Formula; Symmetry; System; Method; Remark; Result
HfZrO4; Pc; N on O's site, on the O site with 2 Hf + 2 Zr neighbours at a mean 2.19 Å, net spin 0 μB at charge +7 and 1 μB at charge +6, in a metastable form at charge +6; DD-r2SCAN; "it has rearranged away from the named sites; one charge is never the lowest (negative U); an unsure charge correction; a lower structure may be missing; such values missed their lab check"; "vertical photoluminescence energy for electron capture at charge +7 1.16 eV; vertical photoionisation energy for electron release from charge state +6 3.45 eV"
anatase TiO2; I41/amd; N on O's site, net spin 2 μB at charge +3 and 1 μB at charge +2, in a metastable form at charge +3; HISS; "one charge is never the lowest (negative U); a lower electronic state was found; such values missed their lab check"; vertical photoluminescence energy for electron capture at charge +3 0.80 eV
baddeleyite-type HfO2; -; Si atom occupying a Hf lattice site complexed with the O vacancy, on the O site with 3 Hf neighbours at a mean 2.08 Å, net spin 0 μB at charge +2 and 1 μB at charge +1; HISS; "one charge is never the lowest (negative U); the host also self-traps holes; such values missed their lab check"; "vertical photoluminescence energy for hole capture at charge +1 3.37 eV; E_opt (vertical), hole photoionization to the valence band from charge +2 6.31 eV"
alpha-Al2O3; R-3c, no. 167; As atom occupying an Al lattice site, net spin 1 μB at charge +1 and 0 μB at charge 0; HISS; "one charge is never the lowest (negative U); such values missed their lab check"; "vertical photoluminescence energy for electron capture at charge +1 3.61 eV; vertical photoionisation energy for electron release from charge state 0 6.93 eV; vertical photoluminescence energy for hole capture at charge 0 2.52 eV; E_opt (vertical), hole photoionization to the valence band from charge +1 5.83 eV"